Computed values

1. Y2RhIr in Fm-3m: DFT (PBEsol) net magnetic moment 0.0 μB/atom
2. hexagonal sodium phosphide: r2SCAN meta-GGA density-of-states mass of the electrons 0.147 mₑ, electron mass in the lightest direction 0.144 mₑ, electron mass in the heaviest direction 0.161 mₑ, electrons' distance to the next band at their edge 2.22 eV, density-of-states mass of the holes 4.547 mₑ, hole mass in the lightest direction 1.60 mₑ
3. bismuth metasilicate (Bi2SiO5) in Aem2: r2SCAN meta-GGA density-of-states mass of the electrons 0.53 mₑ, electron mass in the lightest direction 0.36 mₑ, electron mass in the heaviest direction 1.36 mₑ, electrons' distance to the next band at their edge 1.21 eV, density-of-states mass of the holes 1.88 mₑ, hole mass in the lightest direction 0.74 mₑ
4. Li4CaBi2 in R-3m, temperature: 600, doping: 20: r2SCAN with spin-orbit coupling conductivity mass with 10²⁰ electrons per cm³ at 600 K 0.41 mₑ, peak power factor with electrons at 600 K for 10 fs 40.1 μW/(cm K²), peak power factor with electrons at 600 K for 10 fs along the best axis 60.5 μW/(cm K²), conductivity mass with 10²⁰ holes per cm³ at 600 K 0.38 mₑ, peak power factor with holes at 600 K for 10 fs 12.0 μW/(cm K²), peak power factor with holes at 600 K for 10 fs along the best axis 12.7 μW/(cm K²)
5. Na5InO4 in Pmmn: G0W0 with spin-orbit coupling computed band gap 4.2 eV
6. Ba3TiS4F2 in P-1: r2SCAN meta-GGA net magnetic moment 0.0 μB/atom
7. BaTiB2O6 in Cm: r2SCAN meta-GGA density 3.87 g/cm³, energy above competing phases 67 meV/atom, cohesive energy 6.60 eV/atom
8. Li2MgGeS4 in P-42m: r2SCAN meta-GGA net magnetic moment 0.0 μB/atom
9. Li3MoF6 in R3: a learned potential, at 300 K with vibrations, on a structure that the potential relaxed and DFT didn't volume at 300 K with vibrations by a learned potential 10.68 Å³ per atom
10. Ac2Al2I in P63/mmc: DFT (PBEsol) resistivity at 300 K of a square wire 8 nm wide 41.0 μΩ cm
11. Hg3GeF6 in Cmmm: an independent-particle absorption spectrum (r2SCAN, shifted to HSE06's gap) (remark: by direct transitions alone, 0.40 eV above the indirect gap) photon energy at which absorption reaches 1 per μm 2.37 eV
12. HgSnF6 in R-3: r2SCAN with independent particles and HSE06's gap, where absorption reaches 1 per μm (remark: 1.01 eV above the gap) photon energy at which absorption reaches 1 per μm 5.52 eV
13. SrCa2Cd in Cmcm: DFT (PBEsol) density 3.12 g/cm³, states at Fermi level 1.08 per eV per atom
14. InTiNbO6 in P42nm: r2SCAN meta-GGA density 5.58 g/cm³, energy above competing phases 51 meV/atom, cohesive energy 6.13 eV/atom
15. elpasolite K2NaScF6: r2SCAN, of the electrons alone, at long wavelengths refractive index 1.425, birefringence 0.000
16. CaSnTe2 in P4/nmm: r2SCAN meta-GGA electronic permittivity by r2SCAN 20.57
17. CsMgH3 in P63/mmc: r2SCAN meta-GGA formation energy -0.3 eV/atom
18. Ba3Al2Te6 in C2/c: an independent-particle absorption spectrum (r2SCAN+rVV10, shifted to HSE06's gap) birefringence at 589 nm 0.084, refractive index at 589 nm 2.73, computed height of the onset of absorption above the band gap 0.32 eV
19. K2Be2TeS4 in C2/m: r2SCAN+rVV10 net magnetic moment 0.0 μB/atom
20. PbSnTe2 in R-3m: r2SCAN with spin-orbit coupling band gap by r2SCAN with spin-orbit coupling 0.02 eV, topological band gap by r2SCAN 0.00 eV
21. LiMgPtSn in F-43m: DFT (PBEsol) logarithmic mean energy of the phonons that couple 12.3 meV, product of λ and the phonons' mean square energy 121 meV²
22. SrAgP in P63/mmc: r2SCAN+rVV10 density-of-states mass of the electrons 2.143 mₑ, electron mass in the lightest direction 0.40 mₑ, electron mass in the heaviest direction 1.917 mₑ, electrons' distance to the next band at their edge 0.11 eV, density-of-states mass of the holes 0.392 mₑ, hole mass in the lightest direction 0.14 mₑ
23. Cu3MgS8 in C2/m: r2SCAN meta-GGA least plasma energy over polarisations 3.28 eV, share of sunlight that a flat surface absorbs 56 %, plasmonic quality −ε1/ε2 at 633 nm 0.00, reflectance at 633 nm 11 %, transmittance of daylight through a film 10 nm thick 86 %, contrast of the reflectance between polarisations at 633 nm 11 points
24. Lu2GeS4 in C2/m: r2SCAN+rVV10 density-of-states mass of the electrons 1.02 mₑ, electron mass in the lightest direction 0.36 mₑ, electron mass in the heaviest direction 3.24 mₑ, electrons' distance to the next band at their edge 0.63 eV, density-of-states mass of the holes 2.55 mₑ, hole mass in the lightest direction 0.72 mₑ